Computed values

C$_2$H$_6$ adsorption on fluorinated rutile-phase TiO$_2$(110) (5.2 F_t and 5.2 F_br per nm²), coverage 0.87 per nm², intact; r²SCAN+rVV10 (remark: the surface is metastable, as it has a lower form); nearest nonbonded approach of adsorbate H to surface Ti 3.46 Å; largest C-H bond length change, adsorbed minus free molecule 0.001 Å; largest change in C-C bond length on adsorption 0.001 Å